DFT results

the first intermediate in the aqueous cleavage of the Si-O bond of Si(OSiH3)2(NH2)-OSiH3 (a cluster model of silicon oxynitride) by HF2⁻, 3 further explicit waters, etchant at 1 mol/L, associative path; at this point: adduct
functional: B3LYP-D4/C-PCM
Si–O_LG distance (LG: leaving group): 1.669 Å
new-bond length d(Si–F): 1.738 Å
angle between the newly bound group and the leaving group at the reaction center: 91 deg

first intermediate in the aqueous cleavage of the Si-O bond of SiF3-OSi(OH)3 (a cluster model of SiO2) by HO2⁻ (keeping its O-O bond), 3 further explicit waters, etchant at 1 mol/L, associative path; at this point: adduct
functional: B3LYP-D4/C-PCM
Si–O_LG distance (LG: leaving group): 1.612 Å